According to r²SCAN+rVV10, KSn2SbTe4 [C2/m] has an E_f of -0.44 eV atom⁻¹. Measurements on CuGaTe2 (I-42d) find a formation enthalpy of -168.2 kJ/mol, or -0.4358 eV/atom. According to r²SCAN+rVV10, copper gallium telluride [P-4m2] has an E_f of -0.31 eV atom⁻¹.